RPBE predicts that interstitial O at the coincidence interface of Al-terminated θ-CuAl2(001) with Ti(0001) (one solute atom per 1.08 nm², matched at 3:15 surface cells, rotated by 15°, Ti strained by 0.1% and -3.6%) (remark: not checked against measurements; an idealized interface, with no sites tried inside the Ti; the partner has distorted; the interface was relaxed in a higher electronic state) has a lowest segregation energy relative to an interstitial site in bulk CuAl₂ (negative = favored) of -1.21 eV.
RPBE gives interstitial N at the metastable form of the coincidence interface of Al-terminated θ-CuAl2(001) with N-terminated WC-type TaN(0001) (one solute atom per 1.08 nm², matched at 3:15 surface cells, rotated by 15°, TaN strained by 0.1% and -3.7%) (remark: not checked against measurements; an idealized interface, with no sites tried inside the TaN; the clean interface may be only metastable; a lower structure may exist) a lowest segregation energy relative to an interstitial site in bulk CuAl₂ (negative = favored) of -0.31 eV.
r2SCAN gives interstitial C at the coincidence interface of Al-terminated θ-CuAl2(001) with TiN(001) (most stable interstitial site, one solute atom per 0.72 nm², matched at 1:4 surface cells, rotated by 0°, TiN strained by 0.3% and 0.3%) (remark: not checked against measurements; an idealized interface, with no sites tried inside the TiN) a segregation energy relative to an interstitial site in bulk CuAl₂ (negative = favourable) of 0.12 eV.
RPBE predicts that interstitial C at the (211) twin boundary in θ-CuAl2 (one solute atom per 0.74 nm²) (remark: not checked against measurements) has a lowest segregation energy relative to an interstitial site in bulk CuAl₂ (negative = favored) of -0.14 eV.
r2SCAN gives interstitial F at the coincidence interface of Al-terminated θ-CuAl2(001) with O-terminated α-quartz SiO2(0001) (one solute atom per 1.08 nm², matched at 3:5 surface cells, rotated by 15°, SiO2 strained by 3.5% and -0.4%) (remark: not checked against measurements; an idealized interface, with no sites tried inside the SiO2; the partner has distorted) a lowest segregation energy relative to an interstitial site in bulk CuAl₂ (negative = favored) of -1.84 eV.